Simulation summary

monoclinic Hf5N5Zr(101) (C2/m, No. 12)
functional: r2SCAN
surface energy: 1.72 J/m²

tetragonal BeCu2GeSe4(112) (I-42m, No. 121)
functional: r2SCAN
surface energy: 0.44 J/m²